DFT results

Formula & Symmetry & Functional & Incompressibility [GPa] \\
\hline
MoCr4Ga & No. 216 & DFT (PBEsol) & 243 \\
HfMnSe4 & No. 12 & rVV10 & 35 \\